Computed values

formula; theory; remark; result
gas-phase dissociative electron attachment e⁻ + ZnMe(NEt2) → ZnMe + NEt2⁻; r2SCAN-D4//ωB97X-D3(BJ); not checked against measurements; reaction threshold energy from thermochemistry at 0 K 2.28 eV
the gas-phase oxidative addition Ru(CO)3 + NH3 → RuH(NH2)(CO)3; ωB97X-D3(BJ); -; "activation entropy ΔS‡ at 298 K and 1 bar for the singlet pathway from isolated reactants -159.5 J/(mol K); zero-point energy of the singlet transition state relative to the separated reactants -1.1 kJ mol⁻¹"